amorphous SiO2 with 4.1 OH/nm², reaction O-H* + SiH2I2 → O-SiH2I* + HI (first ligand exchange), slab model with a 1.45 nm² lateral cell by rev-vdW-DF2//r2SCAN+rVV10 (remark: r2SCAN+rVV10 missed its lab check on barriers; one patch of a glass that a learned potential made) → Ea (relative to the adsorbed state) 0.93 eV, transition state energy with respect to the isolated reactants 0.25 eV, ΔE‡_rev (adsorbed products) 0.84 eV, overall barrier height, largest energy difference between any state and a later, higher one, counting desorption 0.93 eV
H-terminated Si(100)-(2×1), one H per dimer atom, etch step (*O)(*Si)(*SiH)SiH + HCl(g) → (*O)(*Si)SiHCl + *SiH2 (HCl breaking the Si-Si dimer bond; O inserted in one of its back bonds), periodic surface cell, 1.18 nm² in area by r2SCAN+rVV10 (remark: this method missed its lab check on barriers) → activation energy Ea, referenced to the adsorbed state 1.51 eV, TS energy relative to separated reactants 1.21 eV, activation energy of the reverse reaction 2.49 eV